reaction Ru(C6H6)(chd)* → Ru(cyclo[CCHCHCHCHCH])(chd)* + H* on Ru(10-15) precovered with 1.2 chd per nm², 1.69 nm² cell, chd: 1,3-cyclohexadiene by rev-vdW-DF2 (remark: this method missed its lab check on clean surfaces' barriers) => transition-state energy relative to the gas-phase reactant -2.59 eV, change in transition-state energy from the clean surface, with both energies relative to the gas 1.25 eV